| Compound | Space group | Case | Theory | Remark | Result | measured |
|---|---|---|---|---|---|---|
| monoclinic Co2SnO5(OH) | #8 | - | DFT-PBE | - | calculated density 5.09 g/cm³; energy relative to the most stable decomposition products 111 meV/atom; cohesion energy 4.49 eV atom⁻¹; total DOS at the Fermi energy 0.34 per eV per atom | - |
| trigonal Na7SnAs | #156 | - | DFT-PBE | - | volume per atom 26.6 Å3/atom | - |
| CaMnO2Cl | C2/m | - | r2SCAN+U | - | calculated density 3.33 g/cm³ | - |
| hexagonal Hf3Ru3Ge2P | #189 | - | DFT-r2SCAN | - | bulk modulus B_0 210 GPa | - |
| tetragonal SmBiO | #129 | - | the free ion's multiplets | - | effective magnetic moment of the free f ion at 300 K 1.6 μ_B | - |
| KNb(AsO4)2 | C2/m | - | r2SCAN+rVV10 | - | shear modulus G 27 GPa; Young's modulus E 65 GPa | - |
| tetragonal lead monosulfide | #88 | - | DFT-PBE | - | formation energy per atom -0.42 eV atom⁻¹ | PbS (rocksalt, Fm-3m): formation enthalpy = -98.3 kJ/mol (300 K) |
| cubic perovskite potassium metatantalate | - | - | DFT-r2SCAN | - | calculated density 7.01 g/cm³; energy relative to the most stable decomposition products -98 meV/atom; cohesion energy 6.37 eV atom⁻¹ | density = 7.022 g/cm³ (cubic perovskite, calculated from crystal structure) |
| monoclinic CsKMn3S4 | #12 | - | DFT-r2SCAN | - | formation energy per atom -1.31 eV atom⁻¹ | - |
| Co2Cr3MoS8 | R-3m | - | DFT-r2SCAN | - | formation energy per atom -0.85 eV atom⁻¹ | - |
| Cu3Ni2S12 | P2/m | - | r2SCAN+rVV10 | the magnetic order is undecided | magnetic moment per atom 0.13 μ_B/atom | - |
| orthorhombic VFeP | #62 | spin-restricted | DFT-r2SCAN | - | shear modulus G 147 GPa; Young's modulus E 371 GPa | - |
| tetragonal Mn2Zn2As2Te | #119 | - | r2SCAN+rVV10 | - | magnetic moment per atom 0.00 μ_B/atom | - |
| AcBeGa | P63/mmc | - | DFT-r2SCAN | - | bulk modulus B_0 59 GPa | - |
| LiFe(AsO4)Cl | P21/m | - | r2SCAN+U | - | maximum local magnetic moment 3.87 μ_B; J_s 0.00 T; energetic preference for ferromagnetism over the lowest-lying alternative ordering -71 meV per magnetic atom | - |
| Sm3BiN | Pm-3m | - | DFT-r2SCAN | - | calculated density 9.28 g/cm³; energy relative to the most stable decomposition products 118 meV/atom; total DOS at the Fermi energy 0.64 per eV per atom | - |